{"formula": "Heusler Co2FeGe", "sg": "Fm-3m", "xc": "DFT (r2SCAN)", "rigidity modulus [GPa]": 102, "Young's modulus (Y) [GPa]": 265}
{"formula": "NaRh2O4", "sg": "Fd-3m", "xc": "DFT (r2SCAN)", "theoretical density [g/cm^3]": 5.75, "formation energy ΔEcp relative to the most competing phases [meV atom⁻¹]": 57, "cohesive energy [eV per atom]": 4.47, "DOS at EF [per eV per atom]": 0.76}
{"formula": "MnIr3", "sg": "P63/mmc", "xc": "r²SCAN+DMFT at 600 K with a fixed double counting, paramagnetic", "band gap of the paramagnetic state from DMFT [eV]": 0.0, "largest unscreened (instantaneous) local moment along one axis within DMFT [μ_B]": 2.45, "DMFT long-time local moment along one axis in the paramagnetic state, maximum over sites [μ_B]": 1.30}
{"formula": "thallium bismuth sulfide", "sg": "R-3m", "xc": "DFT (r2SCAN)", "theoretical energy band gap [eV]": 0.7, "expt.": "band gap 0.4 eV"}
{"formula": "quadruple perovskite NdCu3Fe4O12", "case": "double counting: fixed, kelvin: 600", "xc": "PBEsol+DMFT at 600 K with a fixed double counting", "remark": "4f levels left out", "relative DMFT spectral weight of the magnetic ions at the poorer gap edge (taken as 0 for no gap or a gap set by a wide band) [%]": 0.00}
{"formula": "Ti2AlN", "sg": "P63/mmc", "case": "(10-10) facet", "xc": "DFT (r2SCAN)", "surface energy σ [J/m²]": 1.9}
{"formula": "LaBi5O9", "sg": "Cm", "xc": "r²SCAN+rVV10", "E_form [eV per atom]": -1.7}
{"formula": "Zr5Sn3", "sg": "P63/mcm", "case": "(0001) surface", "xc": "DFT (r2SCAN)", "E_vac − EF [eV]": 3.3}
{"formula": "CuCd2GaTe4", "sg": "I-42m", "xc": "hybrid DFT (HSE06)", "net magnetic moment μ [μ_B/atom]": 0.0}
{"formula": "YTi4N6", "sg": "Cmcm", "xc": "DFT (r2SCAN)", "E_form [eV per atom]": -1.8}
{"formula": "Cs2NaSb", "sg": "Fm-3m", "xc": "hybrid DFT (HSE06)", "theoretical direct gap Eg^dir [eV]": 0.51}
{"formula": "Ba3MnN3", "sg": "P63/m", "case": "(10-11) facet", "xc": "DFT (r2SCAN)", "E_vac − EF [eV]": 2.1}
{"formula": "orthorhombic lithium manganese(III) oxide", "xc": "r²SCAN+U", "net magnetic moment μ [μ_B/atom]": 0.0}
{"formula": "chalcopyrite zinc silicon arsenide", "sg": "I-42d", "xc": "HSE06+D3", "net magnetic moment μ [μ_B/atom]": 0.0}
{"formula": "C6H7O2N3", "sg": "P212121", "xc": "G0W0 with the Bethe-Salpeter equation (from r²SCAN)", "remark": "estimated for the indirect exciton, with the direct one at 2.52 eV", "theoretical optical energy gap from BSE on top of G0W0 [eV]": 2.14}
{"formula": "FeNi4", "sg": "I4/m", "xc": "DFT (r2SCAN)", "theoretical density [g/cm^3]": 8.95, "formation energy ΔEcp relative to the most competing phases [meV atom⁻¹]": 44, "cohesive energy [eV per atom]": 4.72, "DOS at EF [per eV per atom]": 1.01, "expt.": "Fe0.2Ni0.8 (alloy, fcc, Fm-3m): density 8.65 g/cm³ (298 K)"}
{"formula": "ThIr3Ga2", "sg": "P6/mmm", "xc": "DFT (r2SCAN)", "net magnetic moment μ [μ_B/atom]": 0.0}
{"formula": "Ti5Si2C3 MAX phase", "case": "(01-12) facet", "xc": "DFT (r2SCAN)", "E_vac − EF [eV]": 4.1}
{"formula": "Ca2CoIrO6", "sg": "P21/c", "xc": "hybrid DFT (HSE06)", "net magnetic moment μ [μ_B/atom]": 0.0}
{"formula": "Nb4Fe4Si7", "sg": "I4/mmm", "xc": "DFT (r2SCAN)", "rigidity modulus [GPa]": 128, "Young's modulus (Y) [GPa]": 315}
{"formula": "CaNi12B6", "sg": "R-3m", "xc": "DFT (r2SCAN)", "bulk modulus [GPa]": 195}
{"formula": "YMn2GeSi", "sg": "I4mm", "case": "(001) facet", "xc": "DFT (r2SCAN)", "surface energy σ [J/m²]": 1.6}
{"formula": "manganese selenite", "sg": "Pnma", "xc": "the RPA on the spins' coupling (on r²SCAN+U's orbitals)", "RPA energy difference ΔE = E(AFM) − E(FM) [meV per magnetic atom]": -12, "exchange coupling J through a single anion (RPA) [meV]": -2.1}
{"formula": "Sm2Pt3Ge5", "sg": "Ibam", "case": "(121) facet", "xc": "DFT (r2SCAN)", "surface energy σ [J/m²]": 1.0}